Simulation summary

r2SCAN predicts that YZrSb [I4/mmm] (remark: the magnetic order is undecided) has a net spin moment of 0.11 μB per atom.

r2SCAN predicts that Ba2Mg6Si3 [C2/m, no. 12] has a net spin moment of 0.00 μB per atom.

r2SCAN+rVV10 predicts that ordered RbTe0.5S0.5 [Pnma, no. 62] has a net spin moment of 0.00 μB per atom.

r2SCAN gives Mg2Rh3In [P-3m1, no. 164] a net spin moment of 0.00 μB per atom.

r2SCAN+rVV10 predicts that chalcopyrite BeSiAs2 has a net spin moment of 0.00 μB per atom.

HSE06 gives Ba(N3)Cl [P21/m, no. 11] a net spin moment of 0.00 μB per atom.

HSE06+D3 predicts that RuIn3 [P42/mnm, no. 136] has a net spin moment of 0.00 μB per atom.

r2SCAN gives Ti3SnC4 [Pm-3m, no. 221] a net spin moment of 0.00 μB per atom.

r2SCAN gives Au2AlBO4 [I-4, no. 82] a net spin moment of 0.00 μB per atom.

r2SCAN+D4 predicts that Nb2PtSe7 [C2/m] has a net spin moment of 0.00 μB per atom.

r2SCAN predicts that Cs8Mg3Hg(SeO4)8·24H2O [P-1, no. 2] has a net spin moment of 0.00 μB per atom.

r2SCAN predicts that bismuth(III) selenite (Bi2(SeO3)3) [Pnma, no. 62] has a net spin moment of 0.00 μB per atom.

r2SCAN+rVV10 predicts that Rb2HgO2 [I4/mmm, no. 139] has a net spin moment of 0.00 μB per atom.

r2SCAN+rVV10 predicts that SrZrGe2O7 [P21/c] has a net spin moment of 0.00 μB per atom.

r2SCAN+rVV10 gives Cs4AuCl [P2/m, no. 10] a net spin moment of 0.00 μB per atom.

r2SCAN gives TaNbSe3 [P21/m, no. 11] a net spin moment of 0.00 μB per atom.

r2SCAN+rVV10 predicts that tetragonal CsAuI3 perovskite [I4/mmm] has a net spin moment of 0.00 μB per atom.

PBEsol predicts that Cu6InGe [Pmm2] has a net spin moment of 0.00 μB per atom.

r2SCANh gives Ag4In4(TeO4)(SeO4)7 [Cm, no. 8] a net spin moment of 0.00 μB per atom.

r2SCAN gives SrLaZnRuO6 [P21, no. 4] a net spin moment of 0.00 μB per atom.

r2SCAN gives ScZr2Bi [Cmcm, no. 63] a net spin moment of 0.00 μB per atom.

r2SCAN predicts that MgPd4Au4 [I4/mmm, no. 139] has a net spin moment of 0.00 μB per atom.

r2SCAN predicts that ZnCr2O4 [Fd-3m] has a net spin moment of 0.00 μB per atom.

r2SCAN+rVV10 predicts that calcium zirconium trioxide (CaZrO3) [Cmcm, no. 63] has a net spin moment of 0.00 μB per atom.